Crystal & Symmetry & System & Method & Remark & Result \\
\hline
Sn5Ge8C & Cm & neutral Ge vacancy (site 3 of 8), 42-atom cell & DFT-HSE06 & - & calculated occupied-unoccupied gap 0.000 eV \\
SnO & Pca2₁ & point defect Cu_Sn, 1 in 16 & DD-PBE0 & - & calculated occupied-unoccupied gap 1.375 eV; M_tot per cell 1 μ_B; largest on-site spin moment 0.656 μ_B \\
TlCuS & P4/nmm & - & rVV10 & - & calculated occupied-unoccupied gap 0.137 eV \\
Na2UF6 & P-3 & - & DFT-HSE06 & - & calculated occupied-unoccupied gap 3.571 eV; largest on-site spin moment 1.673 μ_B \\
Y₁₅RuO₂₄ & R-3 & - & DFT-HSE06 & - & calculated occupied-unoccupied gap 2.477 eV; largest on-site spin moment 0.886 μ_B \\
ordered Cd₀.₄Hg₀.₆Se₀.₆Te₀.₄ & Cm & - & N12 & - & calculated occupied-unoccupied gap 0.000 eV \\
Ge₇C & Imm2 & - & DFT-HSE06 & - & calculated occupied-unoccupied gap 0.032 eV \\
stannite Cu₂HgSnS₄ & - & point defect Au_Hg, 1 in 4 & DFT-PBEsol & - & calculated occupied-unoccupied gap 0.000 eV \\
K₂Al₂O₃F₂ & C2/m & point defect P_O (4-fold site), 1 in 12 & DFT-r2SCAN & - & calculated occupied-unoccupied gap 1.342 eV \\
AsTe₂ & C2/m & point defect Br_Te (3-fold site), 1 in 24 & DFT-HSE06 & doubtful: the cells may differ in a second way, such as a distortion that only some of them made, so their differences needn't come from the stated change & calculated occupied-unoccupied gap 0.000 eV \\
LaAsP & P21/c & - & DFT (LDA) & - & calculated occupied-unoccupied gap 0.000 eV \\
black P & Cmce & - & N12 & - & calculated occupied-unoccupied gap 0.000 eV \\
MgH₆Cu₃O₆Cl₂ & P-3m1 & - & PBE0-1/3 & - & calculated occupied-unoccupied gap 6.102 eV; largest on-site spin moment 0.777 μ_B \\
Cs₂BiCl₅ & I4mm & point defect Csᵢ⁰, 32-atom cell & DD-r2SCANH & - & calculated occupied-unoccupied gap 3.253 eV; M_tot per cell 1 μ_B; largest on-site spin moment 0.401 μ_B \\
Na₃Mg₂BiO₆ & C2/m & - & DFT-HSE06 & - & calculated occupied-unoccupied gap 3.713 eV \\
TaP & I4₁md & point defect S_P, 1 in 18 & r2SCAN+rVV10 & - & calculated occupied-unoccupied gap 0.000 eV \\
ordered Ge₀.₉₃₇₅Si₀.₀₆₂₅ & Fmm2 & point defect v_Ge⁰ (site 3 of 5), 32-atom cell & DFT-r2SCAN & - & calculated occupied-unoccupied gap 0.000 eV \\
Ta₄Ni₅Sn₅ & I-4 & point defect v_Sn⁰ (9-fold site), 28-atom cell & DD-RSH-CAM & - & calculated occupied-unoccupied gap 0.140 eV \\
SnGe₈Si₃ & P1 & point defect Ga_Ge (site 6 of 8), 1 in 16 & WC & - & calculated occupied-unoccupied gap 0.000 eV \\
ordered Sc₀.₅In₀.₂₅Ga₀.₂₅N & Pmmm & point defect As_N (next to 2 Ga and 4 Sc), 1 in 16 & optB88-vdW & - & calculated occupied-unoccupied gap 0.000 eV \\
CrVP₂O₈F₂ & P-1 & point defect Cr_P⁰, 28-atom cell & r2SCAN+rVV10 & - & calculated occupied-unoccupied gap 0.301 eV \\
In₂Bi₂Se₅ & P-3m1 & - & DFT (LDA) & - & calculated occupied-unoccupied gap 0.000 eV \\
In₇P₂As₄Sb & P1 & point defect v_As⁰ (site 3 of 4), 42-atom cell & DFT-HSE06 & - & calculated occupied-unoccupied gap 0.000 eV \\
CsInBr₃ & P-1 & point defect S_Br (site 1 of 3), 1 in 18 & B1WC & - & calculated occupied-unoccupied gap 1.412 eV; M_tot per cell 1 μ_B; largest on-site spin moment 0.320 μ_B \\
Cu₂ZnSnSe₄ & I-42m & point defect Pt_Cu, 1 in 10 & DFT-HSE06 & - & calculated occupied-unoccupied gap 0.000 eV \\
In₄Ga₂PAs₅ & Pmm2 & - & SG4 & - & calculated occupied-unoccupied gap 0.000 eV \\
ordered Si₀.₅Sn₀.₅ & I-4 & point defect Co_Si (next to 4 Si), 1 in 15 & DFT-HSE06 & - & calculated occupied-unoccupied gap 0.000 eV; M_tot per cell 1 μ_B; largest on-site spin moment 1.554 μ_B \\
M'-type YTaO₄ & - & point defect Mo_Ta, 1 in 4 & DD-RSH-CAM & - & calculated occupied-unoccupied gap 3.617 eV; M_tot per cell 1 μ_B \\
ordered In₀.₅Ga₀.₅P₀.₇₅Sb₀.₂₅ & P3m1 & point defect Si_P (site 1 of 3), 1 in 12 & DFT-HSE06 & - & calculated occupied-unoccupied gap 0.000 eV \\
BaMgSi & Pnma & point defect v_Mg⁰, 24-atom cell & WC & - & calculated occupied-unoccupied gap 0.000 eV \\
ordered Cd₀.₈Zn₀.₂S₀.₂Te₀.₈ & R3m & point defect Sb_Te (site 1 of 4), 1 in 16 & DFT-HSE06 & - & calculated occupied-unoccupied gap 0.000 eV \\
VMn₂Se₃ & Pm & - & rVV10 & - & calculated occupied-unoccupied gap 0.000 eV \\